Crystal	System	Method	¹⁷O quadrupole coupling constant [MHz]	Atomic spin population (Voronoi partitioning) [electrons]
monoclinic HfO2	(Nb(Hf) + F(i)) complex, charge -1, spin 1/2, about C1 symmetry, nucleus: O with 1 Nb at 2.02 Å and 2 Hf at 2.08 to 2.13 Å, 2.02 Å from the atom with the most spin	r2SCAN on HSE06 geometries	-2.06	0.021